DFT results

CdSiCTe (P3m1), (11-20) surface, 3.9 Å film by PET-OMat-S (machine-learned potential) => surface energy σ 0.28 J/m^2
KNi2Se2 (I4/mmm), (100) facet, t_film = 7.7 Å by DFT (r2SCAN) => surface energy σ 0.40 J/m^2
wurtzite aluminium nitride, (11-20) facet, t_film = 9.3 Å by MACE-MPA-0 (machine-learned potential) => surface energy σ 2.12 J/m^2
scheelite-type NaO4I, (001) facet, t_film = 11.4 Å by DFT (r2SCAN) => surface energy σ 0.25 J/m^2
KInTe2 (I4/mcm), (101) facet, t_film = 8.5 Å by RPBE+D3 (remark: doubtful: it includes the strain energy of another functional's geometry) => surface energy σ 0.42 J/m^2
ordered Ga0.5Al0.5Sb (R3m), (11-20) facet, t_film = 6.6 Å by DFT (r2SCAN) (remark: doubtful: it includes the strain energy of another functional's geometry) => surface energy σ 0.64 J/m^2
caesium triiodide (Pnma), (001) facet, t_film = 10.5 Å by DFT (PBE) => surface energy σ 0.06 J/m^2
ordered Mg0.5Zn0.5O (P3m1), (11-20) facet, t_film = 9.8 Å by rigid-ion Morse (force field) => surface energy σ 1.27 J/m^2
GeSiO4 (P21), (001) surface, 7.0 Å film by PET-MAD-S 1.6 (machine-learned potential) => surface energy σ 1.70 J/m^2
caesium hexachlorogermanate (Fm-3m), (111) facet, t_film = 11.4 Å by DFT (PBE) (remark: doubtful: it includes the strain energy of another functional's geometry) => surface energy σ 0.01 J/m^2
yttrium hexaboride (Pm-3m), (111) facet, t_film = 9.3 Å by DFT (PBEsol) (remark: doubtful: it includes the strain energy of another functional's geometry) => surface energy σ 1.57 J/m^2
titanium monosilicide (Cmmm), (100) facet, t_film = 7.3 Å by LDA (VWN) (remark: doubtful: it includes the strain energy of another functional's geometry) => surface energy σ 2.01 J/m^2
TaW2 (Fmmm), (001) surface, 20.3 Å film by WC (remark: doubtful: it includes the strain energy of another functional's geometry) => surface energy σ 3.61 J/m^2
RhRu2 (P-3m1), (10-11) facet, t_film = 11.0 Å by PW91 (remark: doubtful: it includes the strain energy of another functional's geometry) => surface energy σ 2.81 J/m^2
WGeSi (I4mm), (110) facet, t_film = 11.5 Å by PET-OMAD-S (machine-learned potential) => surface energy σ 1.91 J/m^2
Ga4Al2Sb3As3 (Cm), (010) facet, t_film = 18.8 Å by DFT (PBEsol) => surface energy σ 0.60 J/m^2
Heusler TiFe2Sn, (110) facet, t_film = 8.4 Å by DFT (PBEsol) => surface energy σ 2.24 J/m^2
WMoSi4 (Cmmm), (100) surface, 11.2 Å film by PET-OMat-S (machine-learned potential) => surface energy σ 2.01 J/m^2
CeAuSb2 (P4/nmm), (100) facet, t_film = 4.4 Å by PET-OMat-S (machine-learned potential) => surface energy σ 0.57 J/m^2
ordered Hg0.5Zn0.5S (P3m1), (11-20) facet, t_film = 7.9 Å by DFT (PBE) (remark: doubtful: it includes the strain energy of another functional's geometry) => surface energy σ 0.16 J/m^2
PtNiCu2 (Cm), (010) surface, 6.6 Å film by PET-OMat-S (machine-learned potential) => surface energy σ 1.87 J/m^2
ScZnInO4 (R3m), (11-20) surface, 5.2 Å film by DFT (PBE) => surface energy σ 1.05 J/m^2
LaY (R3m), (11-20) facet, t_film = 5.5 Å by DFT (PBE) => surface energy σ 0.92 J/m^2
Co3Fe (Pm-3m), (111) facet, t_film = 6.0 Å by MEAM (force field) => surface energy σ 2.13 J/m^2
YSc2N3 (I4/mmm), (110) surface, 6.9 Å film by AM05 => surface energy σ 1.12 J/m^2
ordered Na0.75Li0.25S (P-6m2), (11-20) facet, t_film = 4.3 Å by DFT (LDA) (remark: doubtful: it includes the strain energy of another functional's geometry) => surface energy σ 0.45 J/m^2
carborundum (C2/m), (100) facet, t_film = 14.9 Å by DFT (LDA) (remark: doubtful: it includes the strain energy of another functional's geometry) => surface energy σ 1.56 J/m^2 [measured: SiC (phase not stated): mean surface energy = 2.8 J/m² (ceramic)]
theta-aluminium oxide, (100) facet, t_film = 17.4 Å by TPSS (remark: doubtful: it includes the strain energy of another functional's geometry) => surface energy σ 0.71 J/m^2 [measured: Al2O3 (phase not stated): mean surface energy = 0.905 J/m² (face)]
Ge2N2O (Cmc21), (010) facet, t_film = 11.7 Å by MS2 (remark: doubtful: it includes the strain energy of another functional's geometry) => surface energy σ 1.59 J/m^2
ordered NiGe0.5Si0.5 (P21), (100) facet, t_film = 9.2 Å by DFT (r2SCAN) => surface energy σ 0.58 J/m^2
nickel monoxide (Fm-3m), (001) facet, t_film = 8.2 Å by DFT (PBE) (remark: doubtful: it includes the strain energy of another functional's geometry) => surface energy σ 0.10 J/m^2
Co2Pd (P-3m1), (11-20) facet, t_film = 6.6 Å by RPBE (remark: doubtful: it includes the strain energy of another functional's geometry) => surface energy σ 1.85 J/m^2